Formula & System & Theory & Remark & ¹⁷⁷Hf A-tensor eigenvalue of smallest magnitude [MHz] & ¹⁷⁷Hf principal hyperfine coupling constant (middle by magnitude) [MHz] & Largest-magnitude principal value of the ¹⁷⁷Hf hyperfine tensor [MHz] \\
\hline
baddeleyite-type hafnium(IV) oxide & N–Nb complex (N$_{\mathrm{O}}$–Nb$_{\mathrm{Hf}}$), charge -1, spin 1/2, on the O site with 4 Hf at a mean 2.20 Å, about C1 symmetry, nucleus: Hf with 7 O at 2.05 to 2.25 Å, 3.44 Å from the atom with the most spin & hybrid DFT (HSE06) & hardly checked against measurements for such a metal; the isotropic part lacks core polarization & 13.1 & 13.9 & 14.1 \\